Calculated properties

| crystal | space group | system | method | result |
|---|---|---|---|---|
| Ti3Nb2N5 | Immm | (001) surface, 15.2 Å film | PET-OMat-S (machine-learned potential) | surface formation energy 2.16 J/m2 |
| TiCrI6 | R3 | sheet, 2 layers | PBE+D3(BJ) | magnetization M 0.50 μB/atom |